HfSe in P6̄m2, No. 187 by r2SCAN => density ρ 11.06 g/cm^3, mean NN distance 2.717 angstrom, unit cell dimension a 3.516 angstrom, lattice parameter c 3.612 angstrom, avg. NN distance at the Hf site (6 neighbors) 2.717 angstrom
Au3VSe4 in P-43m, +1.5% biaxial strain in the (110) plane by HSE06 => density ρ 7.040 g/cm^3, mean NN distance 2.452 angstrom, minimum distance from Se to its nearest neighbors 2.382 angstrom, largest Se–ligand distance in the first coordination shell 2.572 angstrom, strain perpendicular to the (110) plane -1.306 %
W2TiMoSe8 in P3m1 by r2SCAN+rVV10 => density ρ 7.529 g/cm^3, mean NN distance 2.535 angstrom, unit cell dimension a 3.343 angstrom, lattice parameter c 26.06 angstrom, avg. NN distance at the Se site (3 neighbors) 2.536 angstrom
CCuIrY₂ in P4/mmm, No. 123 by r2SCAN => density ρ 7.888 g/cm^3, mean NN distance 2.381 angstrom, unit cell dimension a 4.955 angstrom, lattice parameter c 3.820 angstrom, avg. NN distance at the Cu site (22 neighbors) 3.573 angstrom